{"formula": "Pt3Ag2", "case": "(0001) surface slab, approximately 12 Å thick, with Ni on the outermost Pt sites", "xc": "PBEsol+SOC", "magnetic moment [μ_B/atom]": 0.21}
{"formula": "LaScTiIr2", "sg": "I-4m2, #119", "case": "Sc-site Hf, 1/5 substitution", "xc": "r²SCAN", "cell length a [angstrom]": 4.314, "lattice parameter c [angstrom]": 11.31, "mean distance between the dopant and its 4 nearest neighbours [angstrom]": 2.598, "per-atom volume change ΔV/V_0 [%]": 0.357}